First-principles data

When Fe2InO4 [Cm] is calculated with r2SCAN+U shifted to the HSE06 gap, the index of refraction along b at a wavelength of 589 nm is 1.72, the refractive index nc at 589 nm is 2.12 and the refractive index at 589 nm normal to the bc plane is 2.32.

We ran r2SCAN shifted to the HSE06 gap on Sr2GaIrO6 [P21/c] and found that its n(589 nm, E ⊥ ab) is 1.17, its refractive index at 589 nm for light polarized at 28° to a is 1.88 and its index of refraction at 589 nm along a principal axis tilted 28° from b is 2.02.

When BaSn3S4 [Cmcm] is calculated with r2SCAN+rVV10 shifted to the HSE06 gap, the na(589 nm) is 3.51, the index of refraction along b at a wavelength of 589 nm is 3.15 and the refractive index nc at 589 nm is 3.65.

When C19H13N5O2 [Cc] is calculated with r2SCAN+rVV10 shifted to the HSE06 gap, the refractive index nc at 589 nm is 1.70, the index of refraction along b at a wavelength of 589 nm is 1.83 and the refractive index at 589 nm normal to the bc plane is 1.94.

We ran r2SCAN+rVV10 shifted to the HSE06 gap on C15H14BrNO2 [P-1] and found that its refractive index at 589 nm for light polarized at 45° to a is 1.63, its index of refraction at 589 nm along a principal axis tilted 19° from b is 1.85 and its refractive index n for 589 nm light polarised at 47° to the c axis is 2.01.

We ran r2SCAN+U shifted to the HSE06 gap on Mg14FeCrO16 [Pmmm] and found that its na(589 nm) is 1.76, its index of refraction along b at a wavelength of 589 nm is 1.76 and its refractive index nc at 589 nm is 1.74.

When CeSnBr6 [C2/m] is calculated with r2SCAN+rVV10 shifted to the HSE06 gap, the refractive index at 589 nm for light polarized at 50° to a is 2.05, the refractive index n for 589 nm light polarised at 34° to the c axis is 2.83 and the index of refraction along b at a wavelength of 589 nm is 2.16.

When hexagonal dysprosium(III) hydroxide [P63/m] is calculated with r2SCAN shifted to the HSE06 gap, the ordinary index no at 589 nm (E ⊥ c) is 1.75 and the refractive index nc at 589 nm is 1.77.

When CsMg4BiSb2 [P4/mmm] is calculated with r2SCAN+rVV10 shifted to the HSE06 gap, the ordinary index no at 589 nm (E ⊥ c) is 3.56 and the refractive index nc at 589 nm is 3.57.

When Pr3ReO8 [P21/c] is calculated with r2SCAN shifted to the HSE06 gap, the refractive index at 589 nm approximately along c* is 2.42, the refractive index at 589 nm for light polarized at 6° to a is 2.44 and the index of refraction along b at a wavelength of 589 nm is 2.47.

When Na2LiCoF6 [I4/m] is calculated with r2SCAN+U shifted to the HSE06 gap, the ordinary index no at 589 nm (E ⊥ c) is 1.51 and the refractive index nc at 589 nm is 1.50.

When NaCeTeSe [R3m] is calculated with r2SCAN+rVV10 shifted to the HSE06 gap, the ordinary index no at 589 nm (E ⊥ c) is 2.52 and the refractive index nc at 589 nm is 2.36.

When Li2Pb2O3 [P21/c] is calculated with r2SCAN+rVV10 shifted to the HSE06 gap, the refractive index at 589 nm approximately along c* is 2.15, the refractive index at 589 nm for light polarized at 7° to a is 2.30 and the index of refraction along b at a wavelength of 589 nm is 2.34.

We ran r2SCAN+rVV10 shifted to the HSE06 gap on Cs3SmEr2Se6 [C2/m] and found that its n(589 nm, E ⊥ ab) is 2.36, its index of refraction along b at a wavelength of 589 nm is 2.46 and its na(589 nm) is 2.46.

We ran r2SCAN+rVV10 shifted to the HSE06 gap on C18H18ClNOS [P-1] and found that its index of refraction at 589 nm along a principal axis tilted 40° from b is 1.71, its n(589 nm, E ⊥ ab) is 1.95 and its refractive index at 589 nm for light polarized at 29° to a is 2.05.

As measured, V2O5 (Pmmn) has a refractive index of 2.42. We ran r2SCAN+rVV10 shifted to the HSE06 gap on V2O5 [C2/m] and found that its index of refraction along b at a wavelength of 589 nm is 2.32, its refractive index n for 589 nm light polarised at 44° to the c axis is 2.34 and its refractive index at 589 nm for light polarized at 44° to a is 2.49.